Within r2SCAN, NiAu4Cu3 (Pmmm) is found to have an incompressibility of 163 GPa.